amorphous HfO2 with 6.7 OH per nm², reaction O-H* + HfCp(NMe2)3 → O-Hf(C5H5)(NMe2)2* + HNMe2 (HfCp(NMe2)3 = (cyclopentadienyl)tris(dimethylamido)hafnium) at a full inhibitor layer of (dimethylamino)trimethylsilane (bound by SiMe3(NMe2) + H* → SiC3H9* + C2H7N; 2.5 per nm²), less one molecule per cell,, 1.19 nm² cell by r²SCAN+rVV10 (remark: not checked against measurements; one patch of a glass that a learned potential made) -> apparent activation energy relative to the separated reactants -0.50 eV, ETS − EIS, with the adsorbed state as initial state (IS) 0.64 eV, ΔETS = ETS(with inhibitor) − ETS(without inhibitor), best site on each surface 1.23 eV, reaction energy with the products still adsorbed, referenced to the separated reactants -0.56 eV, reaction energy to the fully separated products, referenced to the separated reactants -0.69 eV